crystal  space group  system  method  remark  result
Ta3V4Sn  P4/mmm  neutral V-on-Ta antisite (site 1 of 3), 32-atom cell  DFT-PBEsol  -  average DOS within approximately ±0.4 eV of the Fermi level 1.158 states/eV per atom
GaCo₂Zr₂  C2/m, No. 12  -  BEEF-vdW  -  average DOS within approximately ±0.4 eV of the Fermi level 0.967 states/eV per atom
ordered Mg₀.₅Cd₀.₂₅Zn₀.₂₅O  Cm, No. 8  -  DFT (LDA)  -  CBM effective mass 0.22 mₑ
PdLaSi  I4₁md, No. 109  -  DFT-PBEsol  -  wavenumber of the lowest-lying optical phonon at the Brillouin zone centre (negative if imaginary) 72.29 cm^-1
ordered TaW₀.₂₅Mo₀.₇₅  Pmmm, No. 47  -  v2-sregTM  -  average DOS within approximately ±0.4 eV of the Fermi level 0.807 states/eV per atom
MgPb2SnSe4  C2/m  -  DFT-PBEsol  -  wavenumber of the lowest-lying optical phonon at the Brillouin zone centre (negative if imaginary) 48.68 cm^-1
SnNiMn(110) surface  F4̄3m, No. 216  4.1 Å film  DFT-HSE06  doubtful: it includes the strain energy of another functional's geometry  surface energy σ 1.2 J/m2
Zn₂AgMg₅  Fmmm, No. 69  neutral oxygen interstitial (Oᵢ), 32-atom cell  DFT-r2SCAN  -  maximum host-atom displacement 0.277 Å
ScInO₃(112̄0) surface  R3m, No. 160  3.4 Å film  DFT-r2SCAN  -  EA 3.3 eV
Ca2InGa3Al4  P-4m2  neutral Ga vacancy (4-fold site), 40-atom cell  DFT-HSE06  -  average DOS within approximately ±0.4 eV of the Fermi level 0.232 states/eV per atom
ZnRu₃Mn₃P₄  P6̄m2, No. 187  boron-for-phosphorus substitution (B_P) (9-fold site), 1 in 12  DFT-r2SCAN  -  unit cell dimension a 7.142 Å; lattice parameter c 3.262 Å; mean distance between the dopant and its 9 nearest neighbours 2.375 Å; change in cell volume per atom -1.856 %
W₃TaS₈  Imm2, No. 44  neutral vacant tungsten site (Va_W) (site 2 of 2), 24-atom cell  optB88-vdW  -  average DOS within approximately ±0.4 eV of the Fermi level 0.230 states/eV per atom
Ga2NP  -  (110) film, about 9 Å thick (on the ordered crystal's own axes)  DFT-HSE06  -  computed direct gap Eg,dir 2.419 eV
NiK₂O₂(110) surface  I4/mmm, No. 139  11.1 Å film  DFT-HSE06  -  surface energy σ 0.2 J/m2
Cu₄Ag(110) surface  I4/mmm, No. 139  5.6 Å film  GAM  -  computed VBM–CBM gap 0.0 eV
ordered In₀.₆Ga₀.₄P₀.₄Sb₀.₆  Cm, No. 8  neutral antimony-on-indium antisite (Sb_In) (next to 4 Sb), 30-atom cell, from the pure elements  PET-OMat-S (machine-learned potential)  -  defect formation enthalpy ΔHf 1.0 eV
Cu₂SrO₃  Cmmm, No. 65  fluorine-for-oxygen substitution (F_O) (3-fold site), 16.7% F  HISS  doubtful: it relaxed to a cell whose proportions differ from the given one's by over 8%  average DOS within approximately ±0.4 eV of the Fermi level 0.178 states/eV per atom
GaIr₆Ru  P4/mmm, No. 123  mercury-for-gallium substitution (Hg_Ga), 1 in 4  DFT-HSE06  doubtful: it includes the strain energy of another functional's geometry  energy of substitution 2.9 eV
BaSrS2O8  P-3m1  -  SevenNet-l3i5+D3(BJ) (machine-learned potential)  -  Hill shear modulus 18.75 GPa; Hill-averaged Young's modulus 50.03 GPa; stiffness matrix element C11 77.86 GPa; stiffness matrix element C12 40.56 GPa; stiffness matrix element C13 35.53 GPa; stiffness matrix element C33 73.64 GPa
ScGe₂TaO₈  I4̄, No. 82  neutral vacant oxygen site (Va_O) (site 2 of 2), 24-atom cell  DFT-HSE06  -  maximum host-atom displacement 0.374 Å
Y₄AsTe₃  I4/mmm, No. 139  -  PET-OMat-S (machine-learned potential)  -  Hill shear modulus 26.79 GPa; Hill-averaged Young's modulus 70.17 GPa; stiffness matrix element C11 156.5 GPa; stiffness matrix element C12 17.53 GPa; stiffness matrix element C13 20.47 GPa; stiffness matrix element C33 125.0 GPa
AuNb₈  I4/mmm, No. 139  -  PET-MAD-S 1.6 (machine-learned potential)  without LO-TO splitting  top zone-centre optical mode 220 cm^-1
Ga₄Co₃(0001) surface  R3̄m, No. 166  19.2 Å film  r²SCAN+rVV10  -  computed VBM–CBM gap 0.0 eV
ZnRuMn₂N  P4/mmm, No. 123  neutral vacant nitrogen site (Va_N), 40-atom cell  DFT-PBEsol  -  average DOS within approximately ±0.4 eV of the Fermi level 0.622 states/eV per atom; total spin moment per cell 0.000 Bohr magnetons; largest on-site spin moment 2.453 Bohr magnetons